Calculated properties

formula & space group & method & result \\
\hline
intermetallic K2Ba2Pt3 & I213, No. 199 & r2SCANh & r²SCANh bandgap Eg 1.73 eV \\
perovskite SrHfS3 & - & HSE06 under pressure (with r2SCAN's cells and pressures) & HSE06 minimum direct gap deformation potential dE_g^dir/d ln V 0.94 eV \\
WNiSi & Cmcm & r²SCAN & mass per unit volume 12.36 g/cm^3; energy relative to the most stable decomposition products -75 meV atom⁻¹; cohesive energy Ec 6.18 eV atom⁻¹; DOS(EF) 0.42 per eV per atom \\
CsCr2F6 & Imma & r2SCAN+U fit to orders & magnon bandwidth W from a fit to the energies of magnetic configurations 24 meV; Curie–Weiss temperature ΘCW from exchange parameters fitted to magnetic orderings 75 K; spin stiffness D (fit to magnetic orderings) 23 meV Å² \\
K2Fe3CuAs4 & Ibam & r2SCAN+rVV10 & formation energy from the elements -0.35 eV atom⁻¹ \\
barium iridium oxide Ba3Ir2O9 & R-3m, No. 166 & PET-OMat, harmonic (on a structure that the potential relaxed and DFT didn't) & minimum optical mode frequency at Γ from a machine-learning force field (MLFF, imaginary modes negative) -37 cm⁻¹; MLIP highest zone-center phonon frequency without the non-analytical correction 711 cm⁻¹; phonon ω_min over cell-doubling q (ML potential, < 0 if imaginary) -8 cm⁻¹; largest imaginary phonon frequency from a machine-learning potential (given as negative, 0 if none) -37 cm⁻¹; maximum phonon frequency (machine-learning potential) 714 cm⁻¹ \\
bismuth cobalt iron oxide Bi2CoFeO6 & Cm, No. 8 & r2SCAN+U & site magnetic moment (max.) 3.73 μ_B; saturation magnetic polarisation Js 0.00 T; ferromagnetic stabilization energy relative to the lowest competing magnetic order -146 meV per magnetic atom \\
intermetallic LuPaRh2 & P21/c, No. 14 & GGA-PBEsol & mass per unit volume 12.91 g/cm^3; DOS(EF) 0.81 per eV per atom \\
Sr3Rh(CN)3 & P63/m & r²SCAN & volume per atom 18.5 Å^3/atom \\
manganese fluoride MnF3 & C2/c, No. 15 & r2SCAN+U & maximum spin polarization of the current over all directions 0.0 %; maximum altermagnetic spin splitting 0.00 eV; average altermagnetic spin splitting 0.000 eV; energy of the lowest non-altermagnetic order relative to the lowest altermagnetic order -57.3 meV per magnetic atom \\
lithium beryllium nitride LiBeN & P4/nmm, No. 129 & r²SCAN & magnetic moment per atom 0.00 μB per atom \\
MnB2O4 & Pc, No. 7 & constrained RPA (on PBEsol's bands without spin) & on-site Coulomb repulsion U in the frontier d bands from constrained RPA 5.3 eV; constrained-RPA Hund's rule coupling in the frontier d manifold 0.53 eV; cRPA U/W ratio of the frontier d bands 3.93; interionic electron-transfer cost normalised to the hopping-induced spread of the orbitals 9.54 \\